Simulation summary

DFT-r2SCAN gives monoclinic Ca2CuGa2 [C2/m, #12] a nearest neighbours (Cu–Ga) of 2.52 Å, a nearest neighbours (Ca–Ga) of 3.06 Å and a nearest neighbours (Ca–Cu) of 3.08 Å.